Simulation summary

Within PBEsol, the (0001) surface of Cu3Sn [P63/mmc] (4.3 Å film) is found to have a mean distance to the nearest neighbour of 2.578 Å, a distance between the film's outermost nuclei of 2.463 Å and a shortest distance between two atoms of 2.518 Å.
the CdZnSSe(11-20) surface [P3m1, #156] (thickness t = 6.1 Å) was studied in PBE, where its mean distance to the nearest neighbour equals 2.410 Å, its distance between the film's outermost nuclei equals 4.706 Å and its shortest distance between two atoms equals 2.292 Å.
the B2 MgRh(110) surface (thickness t = 13.1 Å) was studied in PBEsol, where its mean distance to the nearest neighbour equals 2.648 Å, its distance between the film's outermost nuclei equals 11.21 Å and its shortest distance between two atoms equals 2.600 Å.
the CoNi₂Si₆(100) surface [I4/mmm, #139] (thickness t = 3.8 Å) was studied in PBE, where its mean distance to the nearest neighbour equals 2.276 Å, its distance between the film's outermost nuclei equals 2.832 Å and its shortest distance between two atoms equals 2.211 Å.
An isolated sheet of SnMgO₂ [Aem2, #39] (1-layer slab) was studied in rev-vdW-DF2, where its mean distance to the nearest neighbour equals 2.066 Å, its height between the outermost atoms equals 7.051 Å, its lattice constant a equals 4.534 Å and its lattice constant b equals 4.536 Å.
the SrBi₃(111) surface [Pm-3m, #221] (thickness t = 11.5 Å) was studied in PBEsol, where its mean distance to the nearest neighbour equals 3.384 Å, its distance between the film's outermost nuclei equals 8.596 Å and its shortest distance between two atoms equals 3.311 Å.
the PtNi₂(010) surface [P2₁/m, #11] (thickness t = 5.3 Å) was studied in PBE, where its mean distance to the nearest neighbour equals 2.460 Å, its distance between the film's outermost nuclei equals 3.933 Å and its shortest distance between two atoms equals 2.431 Å.
Within PBEsol, the TaPtAl₂(010) surface [Pmc2₁, #26] (thickness t = 5.7 Å) is found to have a mean distance to the nearest neighbour of 2.596 Å, a distance between the film's outermost nuclei of 4.009 Å and a shortest distance between two atoms of 2.538 Å.
the ZrCd₂(110) surface [I4/mmm, #139] (thickness t = 11.0 Å) was studied in PBEsol, where its mean distance to the nearest neighbour equals 3.001 Å, its distance between the film's outermost nuclei equals 8.874 Å and its shortest distance between two atoms equals 2.971 Å.
Within PBEsol, the (001) surface of rock-salt InP [Fm-3m] (13.6 Å film) is found to have a mean distance to the nearest neighbour of 2.697 Å, a distance between the film's outermost nuclei of 11.00 Å and a shortest distance between two atoms of 2.658 Å.
Within PBEsol, the TaN(10-10) surface [P6₃/mmc, #194] (thickness t = 10.0 Å) is found to have a mean distance to the nearest neighbour of 2.173 Å, a distance between the film's outermost nuclei of 8.755 Å and a shortest distance between two atoms of 2.105 Å.
the LiMg₂Pt(110) surface [Fm-3m, #225] (thickness t = 11.3 Å) was studied in PBEsol, where its mean distance to the nearest neighbour equals 2.702 Å, its distance between the film's outermost nuclei equals 9.111 Å and its shortest distance between two atoms equals 2.619 Å.